Calculated properties

Task: estimate the LAK ΔSCF on r²SCAN geometries result for a Zn atom (with a share of the trapped electrons; neighbours O at 1.92, 2.03 and 2.25 Å; nearest metal Ga at 2.37 Å; 2.36 Å from the defect) at interstitial H (charge -1; as a hydroxyl; nearest metals Zn at 2.3 Å, Zn at 2.4 Å, Zn at 2.4 Å, Zn at 2.7 Å and Ga at 2.9 Å) in amorphous Ga-Zn-O with Ga:Zn = 1:2 (remark: not checked against measurements; a learned potential made the glass; it may ionize in a larger cell; metals trap two of the electrons, and in HSE06 such forms are almost never as stable as charge +1; includes a lasting rearrangement of the glass; without the cell's charged background, about 0.2 eV higher per unit of positive charge).
Answer: Zn 2p core-level binding energy shift relative to the Zn average in the defect-free film -0.21 eV